Calculated properties

V-Cr-Ru-Ga compound VCrRuGa [#216]; r2SCAN; DOS at the Fermi level 0.56 per eV per atom
rhodium diarsenide [#14]; r2SCAN; stiffness coefficient c11 273 GPa; stiffness coefficient c12 73.0 GPa; stiffness coefficient c13 81.3 GPa; stiffness coefficient c22 338 GPa; stiffness coefficient c23 69.1 GPa; stiffness coefficient c33 278 GPa
Sc₄C₂Sb [#63], antimony-121 Mössbauer spectra; r2SCAN; Sb Mössbauer isomer shift with respect to InSb 1.21 mm/s
C₂₁H₁₄N₂OS [#2]; r²SCAN+rVV10; energy separation between the two highest valence bands 0.10 eV